YAsO (Imm2), (100) surface, 3.9 Å film by SG4 => valence band maximum below the vacuum level 3.89 eV
LiLuTe2 (P-3m1), (11-20) surface, 4.2 Å film by r2SCAN+D3(BJ)-ATM => valence band maximum below the vacuum level 5.96 eV